* the gas-phase abstraction ZrCl4 + GeH3 → ZrCl3 + GeH3Cl: ωB97M-V//ωB97X-D3(BJ) (remark: this method missed its lab check on transition metals' reaction enthalpies) reaction enthalpy at 298 K 62.8 kJ/mol, Gibbs energy of reaction at 100 °C and 1 bar 57.9 kJ/mol, Gibbs energy of reaction at 200 °C and 1 bar 56.7 kJ/mol, Gibbs energy of reaction at 300 °C and 1 bar 55.6 kJ/mol, Gibbs energy of reaction at 400 °C and 1 bar 54.6 kJ/mol
* the gas-phase protolysis ScCp2Cl + N2H4 → Sc(NH2NH)Cp2 + HCl: PBE0-D3(BJ)//ωB97X-D3(BJ) (remark: the same calculation in ωB97M-V missed its lab check on transition metals' reaction enthalpies) reaction enthalpy at 298 K 87.4 kJ/mol
* gas-phase formation of GaBrF$_2$ and HF from GaF$_3$ and HBr by protonolysis: PW6B95-D3(BJ)//ωB97X-D3(BJ) reaction enthalpy at 298 K -46.7 kJ/mol
* gas-phase formation of InCl$_3$ and CH$_4$ from In(CH$_3$)Cl$_2$ and HCl by protonolysis: r2SCAN-D4//ωB97X-D3(BJ) reaction enthalpy at 298 K -105.1 kJ/mol
* exchange reaction WH$_3$(O)Cl(g) + BH$_3$(g) → WH$_4$(O)(g) + BH$_2$Cl(g): PW6B95-D3(BJ)//ωB97X-D3(BJ) (remark: not checked against measurements) reaction enthalpy at 298 K 95.0 kJ/mol
* the gas-phase ligand exchange AlH2(CH3) + SiH4 → AlH3 + SiH3CH3: r2SCAN-D4//ωB97X-D3(BJ) (remark: not checked against measurements) reaction enthalpy at 298 K 5.5 kJ/mol
* formation of In(GeH$_2$CH$_3$)(CH$_3$)$_2$ from In(CH$_3$)$_3$ and GeH$_2$ via gas-phase insertion: r2SCAN-D4//ωB97X-D3(BJ) reaction enthalpy at 298 K -227.0 kJ/mol
* gas-phase oxidative addition CuCp + CH4 → CuH(CH3)Cp: CCSD(T)//ωB97X-D3(BJ) (remark: the same calculation in ωB97M-V missed its lab check on transition metals' reaction enthalpies; a large T1 diagnostic; a species has a lower, rearranged form; a species is a high-lying triplet, not what would really form) reaction enthalpy at 298 K 271.2 kJ/mol
* gas-phase protolysis Sc(Me-amd)Cp2 + CH3OH → Sc(CH3O)Cp2 + HMe-amd, HMe-amd: N,N'-dimethylacetamidine, Me-amd: N,N'-dimethylacetamidinate: r2SCAN-D4//ωB97X-D3(BJ) (remark: the same calculation in ωB97M-V missed its lab check on transition metals' reaction enthalpies) reaction enthalpy at 298 K 29.7 kJ/mol
* exchange reaction NbH$_3$F$_2$(g) + AlH$_3$(g) → NbH$_4$F(g) + AlH$_2$F(g): r2SCAN-D4//ωB97X-D3(BJ) (remark: not checked against measurements) reaction enthalpy at 298 K 49.0 kJ/mol
* the gas-phase reaction HfCp2Cl2 + cyclo[OSiH2OSiH2OSiH2] → Hf(OSiH2OSiH2OSiH2(cyclo[CHCHCHCHCH]))CpCl2, second reactant: a molecular model of a siloxane ring of three Si; surface modeled: silica: r2SCAN-D4//ωB97X-D3(BJ) (remark: not checked against measurements) reaction enthalpy at 298 K 27.8 kJ/mol
* the gas-phase abstraction IrH(PF3)4 + NH2 → Ir(PF3)4 + NH3: ωB97M-V//ωB97X-D3(BJ) (remark: this method missed its lab check on transition metals' reaction enthalpies; strong spin-orbit coupling is left out) reaction enthalpy at 298 K -95.5 kJ/mol, Gibbs energy of reaction at 100 °C and 1 bar -96.8 kJ/mol, Gibbs energy of reaction at 200 °C and 1 bar -96.9 kJ/mol, Gibbs energy of reaction at 300 °C and 1 bar -96.9 kJ/mol, Gibbs energy of reaction at 400 °C and 1 bar -96.7 kJ/mol
* gas-phase reaction Hf(CH3)2Cp2 + Si(OH)3(Si(OH)3) → Hf(Si(OH)3)(CH3)2Cp + Si(OH)3(cyclo[CHCHCHCHCH]), second reactant: a molecular model of an oxygen vacancy, which is an Si-Si bond; surface modeled: silica: r2SCAN-D4//ωB97X-D3(BJ) (remark: not checked against measurements; the new group bends back onto the metal, which a surface may not allow) reaction enthalpy at 298 K 156.6 kJ/mol
* the gas-phase protolysis RuO(NH2)F3 + NH3 → RuO(NH2)2F2 + HF: CCSD(T)//ωB97X-D3(BJ) (remark: the same calculation in ωB97M-V missed its lab check on transition metals' reaction enthalpies) reaction enthalpy at 298 K -46.7 kJ/mol
* gas-phase abstraction Rh(C2H4)2(acac) + Cl → Rh(CH3C(O)CHC(CH2)O)(C2H4)2 + HCl, acac: acetylacetonate: PBE0-D3(BJ)//ωB97X-D3(BJ) (remark: the same calculation in ωB97M-V missed its lab check on transition metals' reaction enthalpies) reaction enthalpy at 298 K -43.3 kJ/mol
* gas-phase abstraction Mo((CH3)3CN)2Cl2 + SiCl3 → Mo((CH3)3CN)2Cl + SiCl4: r2SCAN-D4//ωB97X-D3(BJ) (remark: the same calculation in ωB97M-V missed its lab check on transition metals' reaction enthalpies) reaction enthalpy at 298 K -21.1 kJ/mol
* gas-phase formation of CH$_3$Si(CH$_3$)$_2$PH$_2$ and HCl from SiCl(CH$_3$)$_3$ and PH$_3$ by protonolysis: PW6B95-D3(BJ)//ωB97X-D3(BJ) reaction enthalpy at 298 K 92.2 kJ/mol
* gas-phase formation of WO(CH$_3$CH$_2$O)F$_3$ and HF from WOF$_4$ and CH$_3$CH$_2$OH by protonolysis: r2SCAN-D4//ωB97X-D3(BJ) (remark: the same calculation in ωB97M-V missed its lab check on transition metals' reaction enthalpies) reaction enthalpy at 298 K 0.8 kJ/mol
* protolysis reaction Al(CH$_3$)$_2$Cl(g) + HN(CH$_3$)$_2$(g) → Al(N(CH$_3$)$_2$)(CH$_3$)Cl(g) + CH$_4$(g): CCSD(T)//ωB97X-D3(BJ) reaction enthalpy at 298 K -98.3 kJ/mol
* the gas-phase protolysis MoCl3F + HF → MoCl2F2 + HCl: ωB97M-V//ωB97X-D3(BJ) (remark: this method missed its lab check on transition metals' reaction enthalpies) reaction enthalpy at 298 K 8.5 kJ/mol, Gibbs energy of reaction at 100 °C and 1 bar 5.2 kJ/mol, Gibbs energy of reaction at 200 °C and 1 bar 4.2 kJ/mol, Gibbs energy of reaction at 300 °C and 1 bar 3.2 kJ/mol, Gibbs energy of reaction at 400 °C and 1 bar 2.3 kJ/mol
* exchange reaction HfHF$_3$(g) + AlH$_3$(g) → HfH$_2$F$_2$(g) + AlH$_2$F(g): PBE0-D3(BJ)//ωB97X-D3(BJ) (remark: not checked against measurements) reaction enthalpy at 298 K 45.2 kJ/mol
* gas-phase addition pathway from MoOCl$_3$ + Si$_2$H$_6$ to Mo(SiH$_3$O)(SiH$_3$)Cl$_3$: ωB97M-V//ωB97X-D3(BJ) (remark: not checked against measurements) reaction enthalpy at 298 K -64.5 kJ/mol, Gibbs energy of reaction at 100 °C and 1 bar -5.3 kJ/mol, Gibbs energy of reaction at 200 °C and 1 bar 11.7 kJ/mol, Gibbs energy of reaction at 300 °C and 1 bar 28.6 kJ/mol, Gibbs energy of reaction at 400 °C and 1 bar 45.5 kJ/mol
* exchange reaction TiF$_4$(g) + GeH$_4$(g) → TiHF$_3$(g) + GeH$_3$F(g): PW6B95-D3(BJ)//ωB97X-D3(BJ) (remark: not checked against measurements) reaction enthalpy at 298 K 140.7 kJ/mol
* the gas-phase silylation TaH3Cp2 + SiH4 → TaH2(SiH3)Cp2 + H2: PBE0-D3(BJ)//ωB97X-D3(BJ) (remark: not checked against measurements) reaction enthalpy at 298 K -35.2 kJ/mol